Calculated properties

Formula; System; Method; Remark; Franck–Condon energy EFC in final charge state -2, from the ground-state geometry of initial charge state -3 [eV]; Huang-Rhys parameter for charge state -2, from the relaxed geometry of charge state -3; Effective phonon energy at charge -2, -2/-3 configuration coordinate [meV]; Franck–Condon energy EFC in final charge state -3, from the ground-state geometry of initial charge state -2 [eV]; Huang-Rhys parameter for charge state -3, from the relaxed geometry of charge state -2; Effective phonon energy at charge -3, -2/-3 configuration coordinate [meV]
beta-Si3N4; interstitial iridium atom, overall spin moment 1 μB when the defect charge is -2, 0 μB when it is -3, metastable arrangement when it is -2; DD-r2SCAN; "one charge is never the lowest (negative U); such values missed their lab check"; 1.15; 37; 27; 1.35; 40; 30